Calculated properties

Q: What does r2SCAN give for the Mg<sub>Hf</sub>–Mg<sub>Hf</sub> complex in baddeleyite-type hafnia (remark: Mg_Hf–Mg_Hf(-4) may not be converged)?
A: The lowest energy found relative to the nearest pair (charge -4, 4.54 Å apart) is -0.17 eV.

Q: What does r2SCAN give for Hf on Al's site next to Hf on Al's site in α-Al2O3 in R-3c?
A: The lowest energy found relative to the nearest pair (charge +2, 3.85 Å apart) is 0.08 eV.